First-principles data

BEEF-vdW gives triclinic W2TlInO2Br8 (space group P-1) (remark: doubtful: it includes the strain energy of another functional's geometry) an excess enthalpy over a mechanical mixture of C2/m WTlOBr4 and C2/m WInOBr4 of 0.453 meV atom⁻¹.